Task: estimate the PET-MAD (a learned potential) result for Si hopping along Si²⁺-O-Si⁴⁺ at a Si(110)/SiO2 interface, model D (across 18: Si-O-Si 140°).
Answer: formation energy relative to the atom in crystalline Si 3.83 eV and energy change in the hop 0.998 eV

Q: What does PET-MAD (a learned potential) give for one carbon atom migrating via Si⁰–Si⁺¹–O at the model D interface between SiO₂ and (110) silicon (entry 35, with a 2.38 Å Si–Si bond and a 140° Si–O–Si angle)?
A: The formation energy relative to the atom in crystalline Si is 0.0518 eV and the migration barrier is 3.50 eV.